{"formula": "GaN", "case": "Ca-on-Ga substitution complexed with a Si-on-Ga substitution, charge 0, atom: Si with 4 N at 1.72 to 1.80 Å, part of the defect", "xc": "r²SCAN", "Bader charge of Si (ground state) [e]": 3.04}
{"formula": "O vacancy with added 2 H near the interface of La-doped HfO2/SiO2 on Si(001)", "case": "0.2 Å into amorphous HfO2 from interface 2, the first SiO2/HfO2 interface", "xc": "HISS", "remark": "one site in one model; shallow levels aren't counted; the passivant doesn't stay bonded at the defect; its depth differs with its charge", "stable charge with the Fermi level at the VBM of Si [e]": 4, "stable charge with the Fermi level at the CBM of Si [e]": 0.00}
{"formula": "zinc blende Ge0.5Si0.5", "case": "Au-on-Ge substitution, ordered approximant, net defect charge +1 e, e-ph scattering omitted", "xc": "r2SCAN + T-matrix and Boltzmann transport", "remark": "this method missed its lab check on dopants that give free carriers; rough, as it's largely extrapolated to long waves; rough, as its electronic state depends on the k-points; the real, disordered material conducts heat much less well", "lattice thermal conductivity at 300 K (1e21 defects/cm³) [W/(m K)]": 4.82}
{"formula": "otherwise clean InAs(110) surface", "case": "reaction Al(CH3)2* → AlCH3* + CH3* (decomposition of an adsorbed fragment; the group's CH3 moves to a surface In atom that is bonded to its site, and its Al atom bonds to a surface As atom that is two bonds from its site) at two bonded surface atoms (In-CH3 and As-Al(CH3)2), 1.57 nm² simulation cell", "xc": "r2SCAN+rVV10", "remark": "the surface rearranged as it relaxed", "C-In distance at the transition state (a bond that the reaction forms) [Å]": 2.24, "Al-As distance at the transition state (a bond that the reaction forms) [Å]": 2.48, "Al-C distance at the transition state (a bond that the reaction breaks) [Å]": 2.77, "lower bound on the transition state's imaginary frequency [cm-1]": 98}
{"formula": "amorphous In-Ga-Zn oxide (In:Ga:Zn = 3:1:1)", "case": "O atom (bonded to 2 In and 1 Ga; 3.12 Å from the defect) at an O vacancy (charge +2; the missing O was bonded to 2 In and 1 Ga; nearest metals Ga at 1.8 Å, In at 2.0 Å, In at 2.5 Å, In at 3.4 Å and Zn at 3.5 Å)", "xc": "LAK on r2SCAN geometries", "remark": "such values missed their lab check; a learned potential made the glass; includes a lasting rearrangement of the glass", "quadrupole coupling C_Q of ¹⁷O [MHz]": 5.80}
{"formula": "TiRu", "sg": "Pm-3m", "case": "vacancy-mediated K diffusion, on the Ti sublattice, in a pair with one Ti vacancy", "xc": "optB86b-vdW on r2SCAN geometries", "remark": "not checked against measurements; may not be converged with the cell's size", "solute-vacancy binding energy (positive if they attract) [eV]": -0.01}
{"formula": "HfO2", "sg": "Pca2_1", "case": "Sc-on-Hf substitution complexed with a Si-on-Hf substitution, minimum-energy configuration at every charge state", "xc": "DD-r2SCAN", "remark": "not checked against measurements", "relaxation volume (charge -1, Fermi level at the valence band top) [Å³]": -1.8, "relaxation volume (charge -1, Fermi level at the conduction band bottom) [Å³]": -3.6, "slope of the formation energy with tensile biaxial strain in the (001) plane (charge -1, Fermi level at the valence band top) [meV/%]": 64, "slope of the formation energy with tensile strain under uniaxial stress along [100] (charge -1, Fermi level at the valence band top) [meV/%]": 30}
{"formula": "amorphous In-Ga-Zn oxide (In:Ga:Zn = 2:1:3)", "case": "O atom (bonded to 2 In and 2 Zn; 4.00 Å from the defect) at an O vacancy holding one H (charge -1; as H on metal; the missing O was bonded to 2 In, 1 Ga and 1 Zn; nearest metals In at 1.8 Å, In at 2.2 Å, Ga at 2.4 Å, Zn at 2.8 Å and Zn at 3.4 Å)", "xc": "r²SCAN", "remark": "such values missed their lab check; a learned potential made the glass; it may ionize in a larger cell; metals trap two of the electrons, and in HSE06 such forms are almost never as stable as charge +1; includes a lasting rearrangement of the glass", "quadrupole coupling C_Q of ¹⁷O [MHz]": 3.75, "field-gradient asymmetry η": 0.46}
{"formula": "beta-Ga2O3", "sg": "C2/m", "case": "Be on Ga's site next to a vacancy of O, charge -1, on the O site with 3 Ga at 1.84 to 1.94 Å and the Ga site with 6 O at 1.94 to 2.07 Å, atom: Be with 3 O at 1.58 to 1.61 Å, part of the defect", "xc": "PBEsol ΔSCF on r2SCAN geometries", "remark": "such values missed their lab check, which had only other elements", "core-level Be 1s binding-energy shift (relative to Be on Ga's site at charge -1) [eV]": 0.58}
{"formula": "Ga-Zn-O in the amorphous phase (Ga:Zn at. ratio 1:2)", "case": "Ga atom (neighbours O at 1.84, 1.87 and 1.92 Å; H at 1.54 Å; nearest metal Ga at 3.06 Å; 1.54 Å from the defect) at an O vacancy holding two H (charge 0; as two H on metals; the missing O was bonded to 1 Ga and 3 Zn; nearest metals Zn at 2.0 Å, Ga at 2.2 Å, Zn at 2.3 Å, Zn at 2.3 Å and Ga at 3.3 Å)", "xc": "LAK ΔSCF on r2SCAN geometries", "remark": "not checked against measurements; a learned potential made the glass", "core-level Ga 2p binding-energy shift (relative to its element's mean in the defect-free film) [eV]": -0.07}
{"formula": "near-interfacial N_Ge defect with H incorporated in GeO2-on-Ge(001)", "case": "4.0 Å from interface 1 on the Ge side", "xc": "HISS", "remark": "one site in one model; a metastable level in HSE06; the same calculation in HSE06 missed its lab check", "transition level above valence band of Ge (0/-1) [eV]": 0.89, "transition level above valence band of Ge (-1/-2) [eV]": 0.66}
{"formula": "dissociation step [Mg(NO3)(H2O)5]⁺ = [Mg(NO3)(OH)(H2O)4] + H⁺ (aqueous)", "case": "ligand, in any protonation state: nitrate", "xc": "ωB97M-V/SMD//B3LYP-D4 with no outer waters and a literature proton hydration energy", "remark": "this method missed its lab check; the method's mean absolute error on like measurements is 4.1 log units", "pKa at 25 °C": 11.0, "standard Gibbs energy of reaction at 25 °C [kJ/mol]": 62.5}
{"formula": "MoO2Br2 on Br-precovered Mo(321) (6.3 Br/nm²)", "case": "periodic surface cell of 1.11 square nanometres", "xc": "RPBE//rev-vdW-DF2", "remark": "the same calculation in rev-vdW-DF2 missed its lab check on clean surfaces; the layer rearranges into a higher form than its reference, and a lower one may exist; an adsorbed state may be short-lived; it may split as it lands", "change in adsorption energy from the clean surface (positive if weaker) [eV]": 3.58}
{"formula": "hydroxylated α-cristobalite SiO2(101) (single silanols, 4.9 OH/nm²)", "case": "gain peak (mostly the O-H stretch of hydrogen-bonded OH bonded to Si) in the infrared difference spectrum (after less before, reacting groups only, field normal to the surface, 20 cm-1 line width) of the step O-HfCl3* + H2O2 → O-HfCl2(OOH)* + HCl (earlier: HfCl4 binds at O-H and loses Cl as HCl), slab model with a cell area of 1.6 nm²", "xc": "r2SCAN+rVV10", "remark": "such values missed their lab check in r2SCAN+rVV10; the product may have lower forms", "harmonic wavenumber [cm-1]": 3552}
{"formula": "clean Co(0001)", "case": "I atom (bonded to 3 Co of the surface) of reacted HI (split into I (on Co) and H (on Co)), adsorbate coverage of 1.19 per nm²", "xc": "r2SCAN on r2SCAN+rVV10 geometries", "remark": "other products may be lower", "Bader charge of I (ground state) [e]": -0.29, "Bader charge of I (with the core hole, counting its charge) [e]": 0.03, "adsorbate's gain of Bader electrons with the core hole (which overstates the charge transfer)": 0.68}
{"formula": "SiH4 adsorbed on Si-terminated NiSi2(111) precovered with 9.5 Cl per nm²", "case": "1.15 nm² cell", "xc": "rev-vdW-DF2", "remark": "the surface itself rearranges", "Si-H bond length within the adsorbate [Å]": 1.49}
{"formula": "one N atom on free-standing 1H-MoS2 monolayer containing one O_S substitution in the upper S sublayer", "case": "at the top of the permeation barrier", "xc": "r2SCAN+rVV10", "computed gap between the filled and empty levels at Γ (in a periodic sheet of 81 atoms) [eV]": 0.77}
{"formula": "protonolysis reaction HfCl4(g) + HBr(g) → HfBrCl3(g) + HCl(g)", "xc": "transition-state theory with Eckart tunneling on PBE0-D3(BJ)//ωB97X-D3(BJ)", "remark": "the same calculation in ωB97M-V missed its lab check on rates", "log10 of the rate constant in cm³ molecule⁻¹ s⁻¹ (100 °C, high-pressure limit)": -14.9, "log10 of the rate constant in cm³ molecule⁻¹ s⁻¹ (200 °C, high-pressure limit)": -14.4, "log10 of the rate constant in cm³ molecule⁻¹ s⁻¹ (300 °C, high-pressure limit)": -14.0, "log10 of the rate constant in cm³ molecule⁻¹ s⁻¹ (400 °C, high-pressure limit)": -13.8}
{"formula": "first intermediate in the wet etching of silicon nitride by HF2⁻(aq), modeled as Si-N bond breaking in the SiF3-NHSiF3 cluster", "case": "3 further explicit waters, etchant at 1 mol/L, associative path; at this point: adduct", "xc": "ωB97M-V/SMD//B3LYP-D4", "Si-N Wiberg bond order (bond to the leaving group)": 0.71, "intrinsic atomic orbital charge on the central Si [e]": 2.00, "intrinsic atomic orbital charge on the leaving N [e]": -1.23, "Si-O Wiberg bond order (new bond)": 0.58}
{"formula": "cluster of 2 Mg atoms on Pt(111)", "case": "lowest-energy geometry found, no chemical reaction with the support", "xc": "GGA-PBEsol", "remark": "the same calculation in r2SCAN+rVV10 missed its lab check", "binding energy per atom against isolated adatoms (positive if bound) [eV]": -0.13, "energy to detach one atom as an isolated adatom [eV]": -0.26, "energy per atom relative to the bulk metal [eV]": -1.41, "binding energy per atom against free atoms (positive if bound) [eV]": 3.13}
{"formula": "interstitial hydrogen near the interface between SiO2 and Ge(001)", "case": "within amorphous SiO2, 5.6 Å off interface 2, attached to 1 O in charge state q = +1, to 1 Si in charge state q = -1", "xc": "HISS", "remark": "one site in one model; shallow levels aren't counted; its depth differs with its charge", "stable charge across the gap of Ge [e]": 1}
{"formula": "hydroxylated monoclinic ZrO2(-111), with 4.5 bridging OH per nm²", "case": "reaction O-H* + TaCl5 → O-TaCl4* + HCl (first ligand exchange), 1.33 nm² cell", "xc": "HSE06-D3(BJ)//r2SCAN+rVV10", "remark": "r2SCAN+rVV10 missed its lab check on barriers; a more strongly bound state lies off this path; the saddle covers only part of the step", "activation barrier (largest rise from a minimum to a saddle) [eV]": 0.44}
{"formula": "hydroxylated α-Al2O3 (0001) facet with bridge-bonded OH at a surface concentration of 15.3/nm²", "case": "C atom (in C4H13AlNO; bonded to 3 H and N; one of 2 alike) of the adsorbed product of the step O-AlH2(NEtMe2)* + H2O → O-AlH(OH)(NEtMe2)* + H2 (earlier: AlH3(NEtMe2) binds at O-H and loses H as H2), adsorbate coverage of 0.73 per nm²", "xc": "PBEsol ΔSCF on r2SCAN+rVV10 geometries", "remark": "not checked against measurements; the product may have lower forms", "core-level C 1s binding-energy shift (relative to C bonded to 3 H and N in gaseous AlH3(NEtMe2)) [eV]": -2.21}
{"formula": "N2H4* → NH2NH* + H* on Ru(10-15) with 1.2 chd per nm²", "case": "1.69 nm² cell, chd: 1,3-cyclohexadiene", "xc": "harmonic transition-state theory on r2SCAN+rVV10//rev-vdW-DF2", "remark": "the same calculation in rev-vdW-DF2 missed its lab check on clean surfaces' barriers; any barrier to entering the layer is left out", "log10 of the reaction probability per collision from the gas (300 °C, if the layer doesn't block it)": 0.0}